DFT results

## Li2HCl [P4/mmm]
PBE+D3(BJ) results
remark: doubtful: it includes the strain energy of another functional's geometry
mixing energy relative to LiCl and LiH in the Fm-3m structure: 148.7 meV atom⁻¹